{"compound": "RbNiFeF₆", "space_group": "Imma", "method": "r2SCAN+U", "density [g/cm³]": 3.81, "energy above competing phases [meV/atom]": 3}
{"compound": "Zr₃Ru₄Si₄", "space_group": "Immm", "method": "GGA-PBE", "bulk modulus [GPa]": 193}
{"compound": "NaCl-type rhodium monohydride", "system": "no spin", "method": "GGA-PBE", "shear modulus [GPa]": 50, "Young's modulus [GPa]": 140}
{"compound": "silver tin diselenide", "space_group": "R3̄m", "method": "HSEsol", "density [g/cm³]": 7.21, "energy above competing phases [meV/atom]": 13, "observed": "AgSnSe2 (cubic, Fm-3m): density 6.97 g/cm³"}
{"compound": "LiScS₂", "space_group": "R3̄m", "method": "diffusion Monte Carlo on cohesion (with LDA's fixed nodes)", "cohesive energy by diffusion Monte Carlo [eV per atom]": 4.85}
{"compound": "Sc₂Re₃Os", "space_group": "P6₃/mmc", "method": "r²SCAN", "density [g/cm³]": 13.70, "energy above competing phases [meV/atom]": -10, "cohesive energy [eV/atom]": 6.87, "states at Fermi level [per eV per atom]": 0.90}
{"compound": "MgAlGe", "space_group": "P4/nmm", "method": "r²SCAN", "net moment [μB/atom]": 0.0}
{"compound": "magnesium hafnate", "space_group": "R3c", "method": "vdW-DF-cx", "net moment [μB/atom]": 0.0}